Computed values

Cu-Ni-Zn compound Cu3NiZn4 [I4/mmm] by PET-OMat-S (machine-learned potential) -> bulk modulus 120 GPa
Pb4SOSeTe [P2/m] by DFT (PBE) -> bulk modulus 37 GPa
Th4AsP3Te4 [I-42m] by SevenNet-l3i5 (machine-learned potential) -> bulk modulus 73 GPa
3R-MoSe2 [R3m] by PET-MAD-S 1.6+D3(BJ) (machine-learned potential) -> bulk modulus 42 GPa [expt.: MoSe2 (P63/mmc): bulk modulus = 45.7 GPa]
Co-Cu-Au-In compound CoCu2Au3In6 [P2/m] by SevenNet-0 (machine-learned potential) -> bulk modulus 79 GPa
Hf3C2N [Immm] by PET-OMAD-S (machine-learned potential) -> bulk modulus 243 GPa
Sr2CaHg3 [P-3m1] by MACE-MPA-0 (machine-learned potential) -> bulk modulus 28 GPa
HfWN2O2 [Pc] by PET-OMat-S (machine-learned potential) -> bulk modulus 227 GPa
Pd5Ni [P-3m1] by MEAM (force field) -> bulk modulus 193 GPa
niobium tungsten carbide NbW3C4 [Imm2] by PET-OMat-S (machine-learned potential) -> bulk modulus 350 GPa
magnesium mercury zinc telluride MgHg3ZnTe5 [Imm2] by DFT (PBEsol) -> bulk modulus 42 GPa
Sc3In3Y2N8 [Pm] by PET-OMat-S (machine-learned potential) -> bulk modulus 163 GPa
Ni2PAs [C2/m] by PET-OMat-S (machine-learned potential) -> bulk modulus 145 GPa
Bi3SbSeTe5 [Cm] by SevenNet-l3i5+D3(BJ) (machine-learned potential) -> bulk modulus 37 GPa
LuGaB4 [Cmmm] by SevenNet-l3i5 (machine-learned potential) -> bulk modulus 181 GPa
Ag3Cu3In2 [Pmm2] by MACE-MPA-0 (machine-learned potential) (remark: doubtful: it relaxed to a cell whose proportions differ from the given one's by over 8%) -> bulk modulus 56 GPa
hafnium zirconium tantalum nitride Hf2ZrTa3N6 [P-62m] by PET-OMAD-S (machine-learned potential) -> bulk modulus 274 GPa
fcc Au by MACE-MPA-0 (machine-learned potential) -> bulk modulus 135 GPa [expt.: bulk modulus = 167 GPa (fcc, 298 K)]
SnHfSi2O8 [P-1] by SevenNet-l3i5 (machine-learned potential) -> bulk modulus 208 GPa
CoAsP [P21] by PET-OMat-S (machine-learned potential) -> bulk modulus 148 GPa
Pt-Bi compound PtBi2 [I4/mmm] by DFT (PBEsol) -> bulk modulus 65 GPa
Sc2InAlO6 [Cm] by MACE-MPA-0 (machine-learned potential) -> bulk modulus 128 GPa
ordered HgSe0.75S0.25 [P-43m] by Stillinger-Weber (force field) -> bulk modulus 55 GPa
In3PAsSb [Imm2] by SevenNet-0 (machine-learned potential) -> bulk modulus 43 GPa